Crystal, Symmetry, Method, E_form [eV per atom]
hexagonal WReS2Se2, No. 187, rev-vdW-DF2, -0.5